free-standing fluorite-type CeO$_{2}$ (Fm-3m) nanosheet with (110) faces and 8 cation layers, surface loading of 1 H$_{2}$O for every 42 Å² of each face | one-shot HSE06 on r2SCAN+rVV10 orbitals and geometries (remark: not checked against measurements) | energy relative to the bulk cubic (fluorite, Fm-3m) phase and free H2O at 0 K: 240.6 meV per cation